crystal & space group & theory & unit-cell parameter a [Å] & lattice parameter c [Å] & crystal density [g cm⁻³] & average nearest-neighbor distance [Å] & smallest interatomic separation [Å] \\
\hline
Ti2TaMo3 & P3m1 & r2SCAN meta-GGA & 4.575 & 5.343 & 9.678 & 2.660 & 2.654 \\